Crystal & Symmetry & Functional & Remark & Magnetic moment [μB per atom] \\
\hline
HgGeSb2 & I-42d & HSE06+D3 & - & 0.00 \\
Ba24NiV7O40 & I-4m2 & r²SCAN+U & - & 0.12 \\
ScTe$_3$ & P2$_1$/m, #11 & r²SCAN+rVV10 & - & 0.00 \\
AlGa$_2$InO$_6$ & Cm, #8 & r²SCAN & - & 0.00 \\
Ba$_2$CdSe$_3$ & Pnma, #62 & r²SCAN+rVV10 & - & 0.00 \\
S$_2$Sn & I4/mcm, #140 & r²SCAN+rVV10 & - & 0.00 \\
LiLa3MnO7 & P21/m & r²SCAN+U & - & 0.00 \\
Cu3AsSe2S2 & C2 & HSE & - & 0.00 \\
Hg$_8$Mg$_7$O$_{16}$Sr & C2/m, #12 & B3LYP & - & 0.00 \\
GeInS$_3$ & P-31m, #162 & r²SCAN+rVV10 & - & 0.00 \\
O$_5$Ti$_2$V & Cc, #9 & r²SCANh & - & 0.00 \\
C$_2$Ce$_2$Pb & C2/c, #15 & r²SCANh & the magnetic order is undecided & 0.00 \\
HfZr3 & P-6m2 & r²SCAN & - & 0.00 \\
AlSe$_2$Y$_4$ & I4/mmm, #139 & r²SCAN & - & 0.00 \\
Ba$_6$CuNi & P-31c, #163 & r²SCAN & - & 0.06 \\
In3AlAs4 & P-43m & r²SCAN+rVV10 & - & 0.00 \\
Cr2ZrO8 & P-3m1 & r²SCAN+rVV10 & - & 0.00 \\
C$_2$I$_5$Y$_4$ & C2/m, #12 & r²SCAN+rVV10 & - & 0.00 \\
AsRh$_2$Sn & P2$_1$/c, #14 & r²SCAN & - & 0.00 \\
Ga$_8$O$_{19}$Ra$_8$ & C2/m, #12 & HSE & - & 0.00 \\
In$_3$Sn$_3$Tb$_2$ & Pmmm, #47 & r²SCAN+rVV10 & 4f moments left out & 0.00 \\
cryolite-type F$_6$Na$_3$Y & - & r²SCAN+rVV10 & - & 0.00 \\
F$_8$K$_6$Mn & Fm-3m, #225 & r²SCAN+U & the magnetic order is undecided & 0.33 \\
rock-salt PSc & - & r²SCAN+rVV10 & - & 0.00 \\
Ag$_6$AlZn & P-6m2, #187 & r²SCAN & - & 0.00 \\
Ruddlesden-Popper Sr3Cr2O7 & I4/mmm & r²SCAN+U & the magnetic order is undecided & 0.00 \\
Pd$_5$Ti$_3$ & P4/mmm, #123 & r²SCAN & - & 0.00 \\
F$_5$Na$_2$Pd & C2/c, #15 & r²SCAN+rVV10 & - & 0.00 \\
Ca2Pd2In & C2/c & r²SCAN+rVV10 & - & 0.00 \\
Ag$_2$CdGeTe$_4$ & I-4, #82 & HSE & - & 0.00 \\
ScRuSi & P-62m & GGA-PBEsol & - & 0.00 \\
NV$_8$ & C2/m, #12 & r²SCAN & - & 0.00 \\